Computed values

When Lu<sub>3</sub>MgO in Pm-3m ((111) biaxial strain, ε = +3%) is calculated with PBEsol, the lowest optical phonon at the zone centre (negative if imaginary) is 92.02 cm⁻¹.